Computed values

* RuH2(PF3)2 adsorbed on Ru/Si-terminated CsCl-type RuSi(110): r2SCAN+rVV10//rev-vdW-DF2 (remark: the same calculation in rev-vdW-DF2 missed its lab check) E$_{form}$ using solid Ru and HF, PH$_{3}$ and H$_{2}$ gases as references -6.18 eV